- the gas-phase dissociative ionization e⁻ + HfCl2(OMe) → HfCl2 + OCH3⁺ (rearranged) + 2 e⁻: B2GP-PLYP-D3(BJ)//ωB97X-D3(BJ) (remark: not checked against measurements; spin-contaminated) thermochemical threshold energy at 0 K 12.54 eV
- GaN (space group P6_3mc) doped with 9.2×10²⁰ cm⁻³ of S replacing 2.08% of the N atoms, periodic array of neutral dopants, at the undoped r2SCAN lattice, no spin-orbit coupling: TASK on r2SCAN geometries (remark: the same calculation in HSE06 missed its lab check) rise of the absorption edge (undoped host with as many electrons in rigid bands) 1.313 eV, optical effective mass (undoped host with as many electrons in rigid bands) 0.406 m_e, unscreened plasma energy (undoped host with as many electrons in rigid bands) 1.76 eV
- diamond cubic elemental silicon (Fd-3m), germanium-cobalt pair (Ge_Si–Co_i), charge +1, spin 1, about C2v symmetry, nucleus: Si with 3 Si at 2.35 to 2.39 Å, 1 Ge at 2.43 Å and 1 Co at 2.44 Å, 2.44 Å from the atom with the most spin, mean of 2 alike: HSE06 (remark: the isotropic part lacks core polarization) principal ²⁹Si hyperfine value (smallest in size) -4.27 MHz, principal ²⁹Si hyperfine value (middle in size) -7.07 MHz, principal ²⁹Si hyperfine value (largest in size) -7.30 MHz
- rhodium(III) fluoride (R-3c): RPBE//rev-vdW-DF2 (remark: not checked against measurements) formation energy -1.41 eV per atom; vs experiment: formation enthalpy = -143.6 kcal/mol (298 K)
- SiH3SiH adsorbed on Co/Si-terminated CoSi(100): rev-vdW-DF2 net Bader charge on the adsorbate 0.15 e, work function change on adsorption (one adsorbate per 1.17 nm²) 0.13 eV, highest harmonic wavenumber of the adsorbate 2088 cm-1
- AsLuPt (P6_3/mmc), r2SCAN structure: LAK + Boltzmann transport with a constant mean free path (remark: the same calculation in r2SCAN missed its lab check; so anisotropic that a polycrystal's value can lie far from the mean) ordinary weak-field Hall coefficient at 295 K (negative if electron-like) (field along a) -5.87 ×10⁻¹⁰ m³/C, ordinary weak-field Hall coefficient at 295 K (negative if electron-like) (field along c) 26.1 ×10⁻¹⁰ m³/C, ordinary weak-field Hall coefficient at 295 K (negative if electron-like) (averaged over directions) 4.78 ×10⁻¹⁰ m³/C
- OH-terminated a-SiO2, 4.1 OH/nm², etch step (*O)3SiF + HCl(g) → (*O)2SiClF + *OH (HCl breaking the Si-O back bond), at a site where one Si atom starts bonded to F at 1.59, O at 1.60, O at 1.63, O at 1.63 Å, 1.45 nm² cell: ωB97M-V//r2SCAN+rVV10 (remark: not checked against measurements; one patch of a glass that a learned potential made; one site of one small amorphous model; the reference surface relaxed to a lower form; the surface is metastable, as it has a lower form) adsorption energy before reaction (negative if bound) -0.37 eV, reaction energy (from the separated reactants to the product) -0.51 eV, reaction energy (from the separated reactants to the product, at the best site found) -1.08 eV
- Ga-doped, O-deficient tetragonal ZrO2 (P42/nmc) with Ga on 6.25% of cation sites and compensating vacancies on 1.56% of O sites, clamped to the polar phase's (111) plane at -3% biaxial strain, in its own lowest orientation, one quasi-random Zr30Ga2O63 cell: r2SCAN+rVV10 (remark: the tetragonal cell is distorted, and is tetragonal only on average) effective coordination number of Ga 4.1, mean bond length of Ga 1.882 Å, effective coordination number of Zr 6.5, mean bond length of Zr 2.137 Å, effective coordination number of O 3.2, mean bond length of O 2.121 Å
- the aqueous cleavage of the Si-C bond of SiF-CH2 at a corner of the cage Si4(CH2)6, whose other corners bear H (a cluster model of SiC) by F⁻, 3 further explicit waters, etchant at 1 mol/L, associative path: ωB97M-V/SMD//B3LYP-D4 (remark: this method missed its lab check) Gibbs energy of the reactant complex relative to the separated reactants (25 °C) 35.8 kJ/mol, Gibbs energy of the first transition state relative to the separated reactants (Si-F forms, 25 °C) 95.0 kJ/mol, Gibbs energy of the intermediate relative to the separated reactants (adduct, 25 °C) 90.5 kJ/mol, Gibbs energy of the second transition state relative to the separated reactants (Si-C breaks and 2 H transfers, 25 °C) 164.7 kJ/mol, Gibbs energy of the product complex relative to the separated reactants (25 °C) -28.7 kJ/mol
- a shorted capacitor of tetragonal (P4mm) PbTiO3 (001) between RuO2-ended SrRuO3(001) electrodes, 9 cation planes thick, ending in PbO, cubic perovskite SrRuO3 strained to fit the film, abrupt single-domain model: PBEsol on r2SCAN+rVV10 geometries (remark: the same calculation in HSE06 missed its lab check; the film is so thin that its interfaces distort its middle; a band edge may be pinned at the Fermi level) electron barrier (interface that the polarization points away from) 0.67 eV, electron barrier (interface that the polarization points toward) 0.12 eV, hole barrier (interface that the polarization points away from) 0.86 eV, hole barrier (interface that the polarization points toward) 1.42 eV
- H2O* + I* → HI* + OH* on Al-terminated Al3Ta(110): optB88-vdW//rev-vdW-DF2 (remark: not checked against measurements) reaction energy (each species adsorbed separately) 0.47 eV
- In2LiPd (Fm-3m), r2SCAN structure: LAK + Boltzmann transport with a constant mean free path (remark: the same calculation in r2SCAN missed its lab check) ordinary weak-field Hall coefficient at 295 K (negative if electron-like) 2.69 ×10⁻¹⁰ m³/C
- adsorbate-free Cu(111), C atom (bonded to 3 H and C) of intact adsorbed Si(nPr)(OMe)3, coverage 0.67 per nm²: RPBE ΔSCF on r2SCAN+rVV10 geometries (remark: not checked against measurements; the hole is probably overscreened in this small cell) core-level C 1s binding-energy shift (relative to C bonded to 3 H and C in gaseous Si(nPr)(OMe)3, after adding the adsorbate-free surface's work function) -0.63 eV
- V_O with added H near the a-Al2O3/a-In3GaZn2O8 interface, 5.2 Å into the amorphous Al2O3 from interface 1: r2SCAN (remark: one site in one model; shallow levels aren't counted; the passivant doesn't stay bonded at the defect; includes a wider rearrangement of the stack) stable charge across the gap of amorphous In3GaZn2O8 3 e
- amorphous InGaZnO4 (cooled at 270 K/ps), O atom (bonded to 3 In and 1 Zn; 2.88 Å from the defect) at an O vacancy (charge +2; the missing O was bonded to 1 In, 1 Ga and 1 Zn; nearest metals In at 2.6 Å, Zn at 2.7 Å, Zn at 2.8 Å, Ga at 2.9 Å and In at 3.1 Å): r2SCAN (remark: such values missed their lab check; a learned potential made the glass; includes a lasting rearrangement of the glass) quadrupole coupling C_Q of ¹⁷O 1.98 MHz, field-gradient asymmetry η 0.25
- a-InZnO (In:Zn = 1:1), In atom (bonded to 5 O at 2.09 to 2.28 Å), defect-free, quenched sample 2: LAK on r2SCAN geometries (remark: such values missed their lab check, which had only other elements; a learned potential made the glass) quadrupole coupling C_Q of ¹¹⁵In 241 MHz